* amorphous oxide with a metal composition of In:Ga:Zn = 2:3:1, Zn atom (bonded to 4 O; 2.00 Å from the defect) at an O vacancy (charge +2; the missing O was bonded to 2 In and 2 Zn; nearest metals In at 1.8 Å, Zn at 2.0 Å, Zn at 2.3 Å, In at 3.0 Å and Ga at 3.3 Å): r2SCAN meta-GGA (remark: not checked against measurements; a learned potential made the glass; without the cell's charged background, about 0.2 eV higher per unit of positive charge; with the core hole its sign may differ) initial-state contribution to the Zn 1s binding energy shift from the average over Zn atoms in the defect-free film 0.21 eV, ΔE_B(Zn 1s, initial state) with respect to the same site in the defect-free cell -0.05 eV
* hydrogen interstitial (H_i) in a-In-Hf-Zn-O with In:Hf:Zn = 3:1:2, model 1 (145 atoms/cell), Fermi level at E_C, reservoir ½H2: HISS (remark: a learned potential made the glass; the activation energy is too high, to judge by measurements on In-Ga-Zn oxides) E_form,min + E_mig (long-range), charge +1 0.68 eV
* reaction CH3OH* → CH3* + OH* on Ir(111) precovered with 1.9 hfac per nm², 1.61 nm² cell, hfac: hexafluoroacetylacetonate: RPBE//rev-vdW-DF2 (remark: the reactant is unbound in this method, so this means little) intrinsic activation energy of the surface step, from the adsorbed reactant 2.31 eV
* amorphous ZrSiO4, reaction Si-O + H2 → Si-H + H-O of one molecule with one Si-O bond, at one 1.65 Å bond picked as typical, with the attacked Si bonded to 4 O, and the leaving O to 1 Si and 2 Zr at angles of 98° and 139° to the bond, with the molecule beside it, before it reacts: r2SCAN+rVV10 (remark: a learned potential made the glass) Bader charge on the attacked Si atom 3.22 e, QTAIM charge of the leaving O atom -1.50 e, QTAIM charge of the molecule's attacking H atom 0.00 e, Bader effective charge of the H atom that undergoes transfer 0.01 e
* Ce-doped cubic SrTiO3 (Pm-3m) with 6.25% of the Sr sites substituted (1.0×10²¹ cm⁻³), periodic neutral impurities, r2SCAN lattice of the undoped host, spin-orbit coupling neglected: LAK on r2SCAN geometries (remark: the same calculation in HSE06 missed its lab check; forms that distort the whole host were lower) calculated energy gap change due to doping, between the band edges of host character 0.119 eV
* indium(III) phosphide, N_{P}-S_{P}, charge +1, Cs symmetry, local vibrational mode: the highest of 3, mainly a stretch of In-N: PBEsol at r2SCAN's lattice harmonic vibrational frequency (64-site supercell, single k-point) 449 cm-1
* amorphous In-Ga oxide (In:Ga = 1:5), O atom (bonded to 3 In and 1 Ga; to 2 In and 1 Ga without the defect; 3.16 Å from the defect) at an O vacancy holding one H (charge -1; as H on metal; the missing O was bonded to 1 In and 2 Ga; nearest metals Ga at 1.7 Å, In at 1.9 Å, Ga at 2.1 Å, Ga at 3.1 Å and Ga at 3.6 Å): r2SCAN meta-GGA (remark: not checked against measurements; a learned potential made the glass; metals trap two of the electrons, and in HSE06 such forms are almost never as stable as charge +1; without the cell's charged background, about 0.2 eV higher per unit of positive charge; with the core hole its sign may differ) initial-state contribution to the O 1s binding energy shift from the average over O atoms in the defect-free film -0.32 eV, ΔE_B(O 1s, initial state) with respect to the same site in the defect-free cell -0.06 eV
* α-quartz SiO2 (P3221), Ga on Si's site next to Ga on Si's site, charge -1, spin 1/2, about C1 symmetry: DD-PBE0 on HSE06 geometries total spin population on the Ga atoms -0.01 electrons, total spin population on the O atoms 1.01 electrons, total spin population on the Si atoms 0.00 electrons
* the reaction Mo(CH2CHCH2)3(CH2CHCH)* → Mo(CH2CHCH2)3* + CH2CHCH* on Mo(110) precovered with 9.1 O per nm², 1.75 nm² cell: harmonic transition-state theory on RPBE//rev-vdW-DF2 log10(k_f/s⁻¹) at 200 °C 8.7, log10(k_f/s⁻¹) at 300 °C 9.6, log10(k_f/s⁻¹) at 400 °C 10.2, log10(k_rev/s⁻¹) at 300 °C, per site at unit coverages 2.6
* aluminum nitride, Ca_{Al}-V_{N}, total magnetic moment 1 μB for q = -1 and 0 μB for q = -2: HISS (remark: a lower electronic state was found; such values missed their lab check) reorganisation energy λ for q = -1, starting at the q = -2 equilibrium geometry 0.80 eV, Huang–Rhys factor for lattice relaxation after the charge-state change -2 → -1, evaluated in charge state -1 13, effective vibrational energy ħΩ of the charge -1 state along the -1/-2 configuration coordinate 52 meV, reorganisation energy λ for q = -2, starting at the q = -1 equilibrium geometry 0.76 eV, Huang–Rhys factor for lattice relaxation after the charge-state change -1 → -2, evaluated in charge state -2 12, effective vibrational energy ħΩ of the charge -2 state along the -1/-2 configuration coordinate 53 meV
* one niobium atom on an unsupported 1T-phase TiS2 monolayer with one sulfur vacancy on the upper side: RPBE on r2SCAN+rVV10 geometries (remark: not checked against measurements; assumes that the spin changes freely; a lower state that displaces an atom of the sheet isn't counted; a site away from the opening is lower) out-of-plane migration barrier through the layer, starting at the deepest site 1.53 eV
* Si–Si bond breaking by HF attack on Si(SiH3)(OH)2-SiH3 in water (cluster model for Si), 4 extra explicit H2O, [etchant] = 1 M, associative pathway: LC-ωPBE-D3(BJ)/SMD//B3LYP-D4 (remark: this method missed its lab check; the change with temperature is unreliable) base-10 logarithm of the per-bond Eyring rate in s⁻¹ at 80 °C and an etchant concentration of 1 mol L⁻¹ -2.1